First-principles data

PBEsol+DMFT run on WC-type niobium nitride [P-6m2], -3% uniaxial strain along [11-20] finished: largest long-lived d-shell local moment in the paramagnetic state = 0.047 μB, maximum equal-time d-shell moment = 1.567 μB, mass enhancement m*/m = 1.064
PBEsol+DMFT run on rhombohedral V2CAl [R-3m] finished: largest long-lived d-shell local moment in the paramagnetic state = 0.207 μB, maximum equal-time d-shell moment = 1.801 μB, mass enhancement m*/m = 1.249
PBEsol+DMFT run on cubic IrRhZnGa [F-43m] finished: largest long-lived d-shell local moment in the paramagnetic state = 0.025 μB, maximum equal-time d-shell moment = 1.129 μB, mass enhancement m*/m = 1.050
PBEsol+DMFT run on monoclinic MoTlOCl4 [C2], +1.5% biaxial strain in the (100) plane, other dimensions held finished: largest long-lived d-shell local moment in the paramagnetic state = 0.907 μB, maximum equal-time d-shell moment = 1.720 μB
PBEsol+DMFT run on trigonal NbPd2P2 [P-3m1] finished: largest long-lived d-shell local moment in the paramagnetic state = 0.094 μB, maximum equal-time d-shell moment = 1.725 μB, mass enhancement m*/m = 1.072
PBEsol+DMFT run on trigonal TiSnS2Se2 [P-3m1], at 6 GPa finished: largest long-lived d-shell local moment in the paramagnetic state = 0.030 μB, maximum equal-time d-shell moment = 1.473 μB, mass enhancement m*/m = 1.076
PBEsol+DMFT run on monoclinic molybdenum tribromide (MoBr3) [C2/m], on the lattice of MoCl3 finished: largest long-lived d-shell local moment in the paramagnetic state = 1.719 μB, maximum equal-time d-shell moment = 2.256 μB
PBEsol+DMFT run on cubic MgAgNiAl [F-43m] finished: largest long-lived d-shell local moment in the paramagnetic state = 0.041 μB, maximum equal-time d-shell moment = 0.903 μB, mass enhancement m*/m = 1.153
PBEsol+DMFT run on tetragonal TiVN [P4/nmm] finished: largest long-lived d-shell local moment in the paramagnetic state = 0.144 μB, maximum equal-time d-shell moment = 1.851 μB, mass enhancement m*/m = 1.261
PBEsol+DMFT run on rhombohedral Nb2Mn3Sn [R-3m] finished: largest long-lived d-shell local moment in the paramagnetic state = 1.938 μB, maximum equal-time d-shell moment = 2.716 μB
PBEsol+DMFT run on tetragonal Sc2TiGaC [P4/mmm] finished: largest long-lived d-shell local moment in the paramagnetic state = 0.195 μB, maximum equal-time d-shell moment = 1.587 μB, mass enhancement m*/m = 1.141
PBEsol+DMFT run on trigonal Cr2MoVN4 [P3m1], +1.6% biaxial strain in the (0001) plane finished: largest long-lived d-shell local moment in the paramagnetic state = 0.816 μB, maximum equal-time d-shell moment = 2.070 μB, mass enhancement m*/m = 1.584